The reaction Ni(NH3)* + NH3(g) → Ni(NH3)2* at a top Ni atom (originally bonded to 5 Cl) on (10-14) facet of NiCl2 (1.44 nm² surface cell) was studied in ωB97M-V//r2SCAN+rVV10 (remark: not checked against measurements), where its reaction energy of the ligand's uptake equals -0.72 eV.